Simulation summary

When the initial uptake of MoCl5 after the inhibitor butanal (100 Pa; a full layer wherever it stays) on clean Mo(110) vs. amorphous TiO2 with 4.1 OH/nm² (10 Pa precursor partial pressure) is calculated with transition-state theory on rev-vdW-DF2//r2SCAN+rVV10 (no better than guessing on published processes) (remark: this method missed its lab check on sticking probabilities; first steps on ideal surfaces, not a film's selectivity; one patch of a glass that a learned potential made; this approach missed its lab check on selectivity; uptake on Mo(110) is rough; uptake on TiO2 is rough), the log10(R_Mo(110)/R_TiO2) for uptake at 250 °C is -6.2.